Calculated properties

[r2SCAN, harmonic] Ba3PtSb2 [Pnma]: RMS displacement of Sb along one axis at 298 K (r2SCAN) = 0.1135 angstrom
[r2SCAN+rVV10, harmonic] S1 Sb2 Te2 [R-3m, no. 166], element: Sb: RMS displacement of Sb along one axis at 298 K (r2SCAN) = 0.124 angstrom